Simulation summary

1. aqueous SiF₃-OSiH₃ + HF reaction (Si–O cleavage, SiO₂ cluster model), explicit solvation by 3 further H2O, 1 mol dm⁻³ etchant, by an associative mechanism: ωB97M-V/SMD//B3LYP-D4 (remark: this method missed its lab check; in ωB97M-V/SMD it lies below a neighboring minimum, so is no barrier from that side) Gibbs free energy change at 25 °C from the isolated reactants to the third transition state (transfer of hydrogen) 5.1 kJ/mol
2. aqueous reaction of the HF₂⁻ ion with NbO(OH)₂-NHNbO(OH)₂ (a model cluster for the oxidised surface of niobium nitride) that breaks the Nb–N bond, 3 extra explicit H2O, [etchant] = 1 M, incoming ligand coordinates to the metal first: ωB97M-V/SMD//B3LYP-D4 (remark: this method missed its lab check; no saddle was found, so a constrained structure stands in for it; includes the metal's uptake of water; the metal may hold too few waters; forms with a further bridge, which can be much lower, were left out) TS3 free energy vs. free reactants (Nb-N bond rupture, 25 °C) -77.1 kJ/mol
3. aqueous Si-O scission with H₂F₃⁻ as the etching species (SiF₃-OSi(OH)₃ cluster for SiO₂), explicit solvation by 3 further H2O, 1 mol dm⁻³ etchant, by an associative mechanism: ωB97M-V/C-PCM//B3LYP-D4 (remark: this method missed its lab check; in ωB97M-V/SMD it lies below a neighboring minimum, so is no barrier from that side) Gibbs free energy change at 25 °C from the isolated reactants to the third transition state (transfer of hydrogen) -10.1 kJ/mol
4. aqueous SiF₃-SnH₃ + HF reaction (Si–Sn cleavage, SiGeSn cluster model), explicit solvation by 3 further H2O, 1 mol dm⁻³ etchant, by an associative mechanism: ωB97M-V/C-PCM//B3LYP-D4 (remark: this method missed its lab check; no saddle was found, so a constrained structure stands in for it) ΔG(TS3) vs. separated reactants (Si–O formation, H transfer, 25 °C) 53.7 kJ/mol